{"formula": "Q³ α-cristobalite SiO2(101) surface (4.9 SiOH nm⁻²)", "case": "band of the bend of OH bonded to Si (mixed with the Si-O stretch of OH bonded to Si; the lower in wavenumber of 2 such; 2 modes per cell) at the reacting site after the step Hf-O-H* + AlMe3 → Hf-O-AlMe2* + CH4 (earlier: HfCl4 binds at O-H and loses Cl as HCl, then H2O replaces the grafted group's Cl with OH, releasing HCl (three times)), 1.6 nm² cell", "xc": "r2SCAN+rVV10", "remark": "such values missed their lab check in r2SCAN+rVV10; the product may have lower forms", "harmonic wavenumber of the lowest mode in the band [1/cm]": 876, "highest harmonic frequency in the band [1/cm]": 908, "harmonic vibrational wavenumber for light polarised along the surface normal [1/cm]": 891, "ν̃_harm for in-plane polarised light [1/cm]": 897}